Ti4Pt4Sn3Si [P-43m] by LAK (remark: doubtful: it includes the strain energy of another functional's geometry) → mixing energy relative to TiPtSn and TiPtSi in the F-43m structure 19.47 meV atom⁻¹
Ti2Pt2SnSi [P-4m2] by hybrid DFT (HSE06) (remark: doubtful: it includes the strain energy of another functional's geometry) → mixing energy relative to TiPtSn and TiPtSi in the F-43m structure 27.00 meV atom⁻¹